Computed values

[DFT-HSE06] CrOCl [Pmmn]: calculated smallest direct gap = 3.50 eV; vs experiment: band gap 2.8 eV (bulk)